Simulation summary

| formula | space group | method | result |
|---|---|---|---|
| rhombohedral Cs₂Mn₂V₂O₉ | R-3m | r²SCAN+U | calculated density 3.95 g/cm3; energy relative to the most stable decomposition products 74 meV per atom |
| orthorhombic BaAgCuO₄ | Amm2 | r²SCAN+rVV10 | calculated density 5.51 g/cm3; energy relative to the most stable decomposition products 58 meV per atom; atomisation energy per atom 4.23 eV per atom |